DFT results

Formula; Symmetry; Case; Theory; Remark; Mean phonon-defect scattering rate from the mass change alone (1.5 THz) [ns⁻¹]; Mean phonon-defect scattering rate from the mass change alone (2 THz) [ns⁻¹]; Mean phonon-defect scattering rate from the mass change alone (3 THz) [ns⁻¹]; Mean phonon-defect scattering rate from the mass change alone (4 THz) [ns⁻¹]; Mean phonon-defect scattering rate from the mass change alone (6 THz) [ns⁻¹]
beta-Ga2O3; C2/m; Ba on Ga's site, tetrahedral Ga site, charge -1, no free-carrier scattering, 1e20 defects/cm³; r2SCAN + T-matrix and Boltzmann transport; this method missed its lab check on dopants that give free carriers; 0.50; 2.5; 32; 33; 20